Computed values

Q: What does DFT (r2SCAN) give for Nb4GaC3 in P63/mmc?
A: The Nb 4d PDOS per atom integrated over occupied states is 4.0, the barycentre of the filled part of the Nb 4d band referenced to the Fermi energy is -3.99 eV, the Ga 4s PDOS per atom integrated over occupied states is 1.1, the barycentre of the filled part of the Ga 4s band referenced to the Fermi energy is -6.66 eV, the Ga 4p PDOS per atom integrated over occupied states is 2.1 and the barycentre of the filled part of the Ga 4p band referenced to the Fermi energy is -3.19 eV.

Task: estimate the DFT (r2SCAN) result for La<sub>2</sub>Ru<sub>2</sub>Zn<sub>15</sub> in R-3m, rhombohedral.
Answer: La 5d PDOS per atom integrated over occupied states 3.1, barycentre of the filled part of the La 5d band referenced to the Fermi energy -2.05 eV, La 4f PDOS per atom integrated over occupied states 0.2, barycentre of the filled part of the La 4f band referenced to the Fermi energy -1.48 eV, Ru 4d PDOS per atom integrated over occupied states 7.8 and barycentre of the filled part of the Ru 4d band referenced to the Fermi energy -2.01 eV

Task: estimate the DFT (r2SCAN) result for Hf3ZrC2Sb2 in P3m1.
Answer: Hf 5d PDOS per atom integrated over occupied states 3.0, Zr 4d PDOS per atom integrated over occupied states 3.0, barycentre of the filled part of the Zr 4d band referenced to the Fermi energy -2.88 eV, C 2p PDOS per atom integrated over occupied states 3.3, barycentre of the filled part of the C 2p band referenced to the Fermi energy -3.66 eV and Sb 5s PDOS per atom integrated over occupied states 1.5

Q: What does DFT (r2SCAN) give for monoclinic Li3Mg2US6 in C2/m?
A: The U 6d PDOS per atom integrated over occupied states is 2.7, the U 5f PDOS per atom integrated over occupied states is 2.8, the band center ε_5f − E<sub>VBM</sub> of occupied U states is -0.92 eV, the S 3p PDOS per atom integrated over occupied states is 4.9 and the band center ε_3p − E<sub>VBM</sub> of occupied S states is -2.13 eV.

Task: estimate the DFT (r2SCAN) result for Au8Zn2Ga in C2/m.
Answer: Ga 4p PDOS per atom integrated over occupied states 2.5 and barycentre of the filled part of the Ga 4p band referenced to the Fermi energy -4.13 eV

Task: estimate the DFT (r2SCAN) result for GeV4Se4S4 in F-43m.
Answer: Ge 4s PDOS per atom integrated over occupied states 1.3, band center ε_4s − E<sub>VBM</sub> of occupied Ge states -10.05 eV, Ge 4p PDOS per atom integrated over occupied states 2.2, V 3d PDOS per atom integrated over occupied states 3.8, band center ε_3d − E<sub>VBM</sub> of occupied V states -1.90 eV and Se 4p PDOS per atom integrated over occupied states 4.5

Q: What does DFT (r2SCAN) give for Na<sub>2</sub>SnO<sub>3</sub> in C2/c, monoclinic?
A: The Sn 5s PDOS per atom integrated over occupied states is 0.7, the band center ε_5s − E<sub>VBM</sub> of occupied Sn states is -5.34 eV, the Sn 5p PDOS per atom integrated over occupied states is 0.9, the band center ε_5p − E<sub>VBM</sub> of occupied Sn states is -2.82 eV, the O 2p PDOS per atom integrated over occupied states is 5.1 and the band center ε_2p − E<sub>VBM</sub> of occupied O states is -1.24 eV.

Task: estimate the DFT (r2SCAN) result for MnPd<sub>7</sub>Au<sub>4</sub> in P-1, triclinic.
Answer: Mn 3d PDOS per atom integrated over occupied states 5.4, barycentre of the filled part of the Mn 3d band referenced to the Fermi energy -2.98 eV, Pd 4d PDOS per atom integrated over occupied states 9.4, barycentre of the filled part of the Pd 4d band referenced to the Fermi energy -2.20 eV, Au 5d PDOS per atom integrated over occupied states 9.7 and barycentre of the filled part of the Au 5d band referenced to the Fermi energy -4.08 eV